compound & space group & case & functional & remark & result & experiment \\
\hline
Mg$_5$Ni (110) & P4/mmm & 4.4 Å thick layer & r²SCAN & - & E$_{surf}$ 0.91 J/m2 & - \\
CuP$_4$ & P2$_1$/c & - & HISS & - & theoretical band gap E$_g$ 0.00 eV & - \\
PtPd3In4 & R3 & neutral Pd-on-In antisite (next to 6 In, 6 Pd and 1 Pt), 32-atom cell, from the pure elements & HSE & doubtful: it includes the strain energy of another functional's geometry & formation energy E$_f$ 1.30 eV & - \\
cubic BaSi$_2$ & - & $\mathrm{Se_{Si}}$ defect, 1 out of 32 & B3PW91 & doubtful & theoretical largest E$_g$ near the Fermi energy 0.811 eV; theoretical HOMO-LUMO gap 0.811 eV & undoped BaSi2 (orthorhombic): band gap 1.3 eV (polycrystal, resistivity vs temperature) \\
ordered CdS$_{0.6}$Se$_{0.4}$ (010) & Cm & 6.3 Å thick layer & optB88-vdW & doubtful: it includes the strain energy of another functional's geometry & E$_{surf}$ 0.57 J/m2 & - \\
Sc$_3$IrGa$_2$Al$_3$ (10-10) & P-62m & 5.7 Å thick layer & PET-OMat-S (machine-learned potential) & - & E$_{surf}$ 1.43 J/m2 & - \\
Ir$_4$CuAl$_5$ (110) & P4/mmm & 4.2 Å thick layer & HSE & - & theoretical band gap E$_g$ 0.00 eV & - \\
Ba$_3$Ti$_2$MoO$_9$ & P-3m1 & $\mathrm{V_{O}}^{×}$ defect (next to 2 Ti), 30-atom cell, μ$_i$ = μ$_i$(pure element) & HSE & doubtful: it includes the strain energy of another functional's geometry & formation energy E$_f$ 5.65 eV & - \\
3C-SiC & F-43m & - & HISS & - & theoretical largest E$_g$ near the Fermi energy 2.743 eV; theoretical HOMO-LUMO gap 2.743 eV & band gap 2.23 eV (3C) \\
Ag$_2$CdSiSe$_2$Te$_2$ & Fmm2 & - & SevenNet-0 (machine-learned potential) & - & volume 29.4 Å³/atom & - \\
CaNi$_4$Ga$_6$ & P-6m2 & - & PET-OMat-S (machine-learned potential) & - & enthalpy of formation -0.40 eV/atom & - \\
RbTlZn2Sb2 & P-3m1 & (11-20) surface, 6.8 Å film & MACE-MPA-0 (machine-learned potential) & - & E$_{surf}$ 0.36 J/m2 & - \\